1. Sr2BiSbO6 (space group R-3): PBEsol static ε_r 30
2. Zr3TiC (space group Pm-3m): WC volume per atom 19 Å³/atom
3. BaMgAg (space group P4/nmm): r²SCAN E_form -0.2 eV per atom
4. Hf2NbSe2Te4 (space group P3m1): r2SCAN+D3(BJ)-ATM E_form -1.0 eV per atom
5. YRu2Ga2C (space group P4/mmm): r²SCAN ρ_0 × λ (∥ c) 12.81 10⁻¹⁶ Ω m²
6. W3Sn (space group Pm-3n): SCAN+rVV10 E_form 0.4 eV per atom
7. Pd2Cd3 (space group P-3m1): LAK density of states within about 0.2 eV of the Fermi energy 0.358 states/eV per atom
8. ordered In0.5Ga0.5BiS (space group Cm), sheared by +1.12% between the [001] and [010] axes: HSE06+D3(BJ) calculated E_g^dir 0.758 eV, E_strained − E_unstrained 0.227 meV per atom, τ 0.250 GPa
9. Mg4PdTl (space group I422): r²SCAN density of states within about 0.2 eV of the Fermi energy 0.343 states/eV per atom
10. Cd4Hg2S3Te2Se (space group Cm): LDA (remark: doubtful: it includes the strain energy of another functional's geometry) E_form -0.4 eV per atom
11. ordered InP0.25As0.25Sb0.5 (space group R3m), external pressure of 2 GPa: PBEsol volume per atom 29 Å³/atom
12. Cr2MoRh9 (space group P-3m1): PET-OMat-S (machine-learned potential) E_form -0.2 eV per atom
13. TiMoS2Te2 (space group P3m1): HSE06+D3(BJ) calculated bandgap 0.2 eV
14. Pb3S2Se (space group Cmcm): PBEsol volume per atom 27 Å³/atom
15. diamond (C), uniaxial ε_[111] = +2.4%, ε_⊥ = 0: GFN1-xTB (tight binding) E_strained − E_unstrained 12.65 meV per atom, uniaxial tensile stress (negative in compression) 29.69 GPa
16. Sb2TlO4F (space group C2/m): SevenNet-0 (machine-learned potential) volume per atom 15 Å³/atom